DFT-r2SCAN predicts that a small electron polaron in monoclinic CuNb3O8 (space group P21/c) has a trapping energy of 0.13 eV, a level position below the CBM of 0.42 eV and a distortion energy E_dist of 0.29 eV. r2SCAN+rVV10 predicts that a self-trapped hole (STH) in orthorhombic RuC4O4 (space group Ibam) (remark: no self-trapped carrier was found) has a trapping energy of 0.00 eV. DFT-r2SCAN predicts that a small electron polaron in monoclinic TaVO5 (space group P21/c) has a trapping energy of 0.20 eV, a level position below the CBM of 1.04 eV and a distortion energy E_dist of 0.84 eV. DFT-r2SCAN predicts that a self-trapped electron in CaMg(AsO4)F (space group C2/c) has a trapping energy of 0.97 eV, a level position below the CBM of 3.55 eV, a distortion energy E_dist of 2.58 eV and a barrier height for site-to-site hopping of 0.90 eV. DFT-r2SCAN gives a self-trapped electron in scheelite-type SrMoO4 (space group I41/a) a trapping energy of 0.76 eV, a level position below the CBM of 1.76 eV, a distortion energy E_dist of 1.00 eV and a barrier height for site-to-site hopping of 0.31 eV. DFT-r2SCAN predicts that a self-trapped electron in CdGa4As4Se (space group R3m) (remark: no self-trapped carrier was found) has a trapping energy of 0.00 eV. DFT-r2SCAN predicts that a self-trapped hole (STH) in tetragonal Rb2Cu2TiS4 (space group P42/mcm) (remark: no self-trapped carrier was found) has a trapping energy of 0.00 eV. r2SCAN+rVV10 gives a self-trapped hole in Ra2SrSe3 (space group P-3m1) a trapping energy of 0.05 eV, an energy level above the valence band maximum of 0.50 eV and a distortion energy E_dist of 0.45 eV. DFT-r2SCAN predicts that a small electron polaron in orthorhombic Sr4RhTaO8 (space group Cmmm) has a trapping energy of 0.29 eV, a level position below the CBM of 1.17 eV, a distortion energy E_dist of 0.88 eV and a barrier height for site-to-site hopping of 0.29 eV. DFT-r2SCAN predicts that a small electron polaron in rhombohedral MgAl2TiO6 (space group R3) has a trapping energy of 0.86 eV, a level position below the CBM of 1.87 eV, a distortion energy E_dist of 1.01 eV and a barrier height for site-to-site hopping of 0.30 eV. DFT-r2SCAN predicts that a small electron polaron in orthorhombic CaSc2O4 (space group Cmcm) (remark: no self-trapped carrier was found) has a trapping energy of 0.00 eV. DFT-r2SCAN predicts that a self-trapped hole in MgGa2GeN4 (space group I-42m) (remark: no self-trapped carrier was found) has a trapping energy of 0.00 eV. DFT-r2SCAN gives a self-trapped hole (STH) in alpha-TeO2 (space group P41212) a trapping energy of 0.36 eV, an energy level above the valence band maximum of 0.94 eV and a distortion energy E_dist of 0.58 eV. r2SCAN+rVV10 predicts that a small electron polaron in orthorhombic Ba4SeS3 (space group Cmmm) (remark: no self-trapped carrier was found) has a trapping energy of 0.00 eV. DFT-r2SCAN predicts that a self-trapped electron in SnB4O7 (space group Pmn21) (remark: no self-trapped carrier was found) has a trapping energy of 0.00 eV. DFT-r2SCAN gives a small electron polaron in orthorhombic Tb2S3 (space group Pnma) (remark: no self-trapped carrier was found) a trapping energy of 0.00 eV.